DFT results

| crystal | case | functional | remark | result |
|---|---|---|---|---|
| amorphous Si3N4 with surface densities of 4.3 NH2 and 4.3 NH per nm² | reaction N-[C2H6ClSi]* + HfCl4 → N-HfCl3* + [C2H6ClSi]Cl at a full inhibitor layer of dichlorodimethylsilane (bound by SiMe2Cl2 + H* → SiC2H6Cl* + HCl; 2.6 per nm²), in-plane cell area 1.16 nm² | rev-vdW-DF2//r2SCAN+rVV10 | not checked against measurements; a higher saddle may lie on the way; its edge-sharing tetrahedra may be unusually reactive; one patch of a glass that a learned potential made; the slab has a lower form | TS energy relative to separated reactants 2.61 eV; activation barrier relative to the adsorbed state 3.13 eV |
| bare Mo(110) slab | reaction [O]* + MoO2Cl2 → Cl* + [O]MoO2Cl* at a full inhibitor layer of pivalic acid (bound by tBuCOOH → C5H9O* + O* + ½ H2; 2.6 per nm²), in-plane cell area 1.54 nm² | optB88-vdW//r2SCAN+rVV10 | not checked against measurements; the top may be a constrained point on the way into the layer | TS energy relative to separated reactants -0.28 eV |
| bare Ru(0001) | reaction Hf(MeCp)2Me(OMe) → Hf(MeCp)2(OMe)* + Me* (Hf(MeCp)2Me(OMe) = methoxo(methyl)bis(methylcyclopentadienyl)hafnium) at a full inhibitor layer of butanal (bound by butanal → C4H7O* + ½ H2; 3.8 per nm²), 1.57 nm² cell | optB88-vdW//r2SCAN+rVV10 | not checked against measurements | TS energy relative to separated reactants 0.65 eV; activation barrier relative to the adsorbed state 1.66 eV; shift of the transition-state energy by the inhibitor, inhibited less uninhibited surface, each at its best site 1.95 eV |
| amorphous-like RuO2 layer on Ru(0001) with 3.8 surface OH per nm² (modelling Ru's native oxide) | reaction Ru(tmm)(CO)3 → Ru(tmm)(CO)2* + CO (Ru(tmm)(CO)3 = tricarbonyl(trimethylenemethane)ruthenium) at a full inhibitor layer of (dimethylamino)trimethylsilane (bound by SiMe3(NMe2) + H* → SiC3H9* + C2H7N; 2.5 per nm²), in-plane cell area 1.57 nm² | optB88-vdW//r2SCAN+rVV10 | not checked against measurements; a surface atom is drawn up, over an unknown barrier; from a constrained structure, not a true saddle; its electronic state is in doubt; one patch of a glass that a learned potential made; the true top may be higher | TS energy relative to separated reactants 1.44 eV; activation barrier relative to the adsorbed state 2.11 eV; shift of the transition-state energy by the inhibitor, inhibited less uninhibited surface, each at its best site 1.15 eV |